r²SCAN run on one additional Zn atom in an amorphous SiO2 network carrying one OH group per six Si atoms, charge state q = +1, lowest-energy site per supercell, averaged over supercells (remark: this method missed its lab check; the glass is a bond-switching model) finished: distance from Zn to its nearest neighbor = 2.11 Å